Simulation summary

NaAu₂PO₄ (I4̄2m) was studied in BLYP (remark: doubtful: it includes the strain energy of another functional's geometry), where its formation energy equals -1.12 eV per atom. Within PET-OMat-S (machine-learned potential), SrPdBr₆ (R3̄) is found to have a bulk modulus of 18 GPa. BaGeAs₂O₈ (C2/m) ((001) in-plane biaxial strain of -1.6%) was studied in PET-OMAD-S+D3(BJ) (machine-learned potential), where its volume equals 13.4 Å³ per atom. Within PBEsol, Hg2NCl (P63/mmc) is found to have a calculated band gap of 1.37 eV. PbBi₂Te₂Se₂ (P2/m) (under uniaxial strain of +1.5% in the [100] direction) was studied in N12-SX, where its calculated smallest direct gap equals 0.865 eV. perchlorobenzene (C₆Cl₆) (P2₁/c) was studied in optB88-vdW, where its calculated smallest direct gap equals 3.467 eV. Cs₂CdClI₃ (Immm) was studied in TASK, where its calculated band gap equals 3.11 eV. Within SevenNet-0 (machine-learned potential), Zn₂HfSiO₆ (R3) (remark: without LO-TO splitting) is found to have a highest zone-center phonon frequency of 772 cm⁻¹.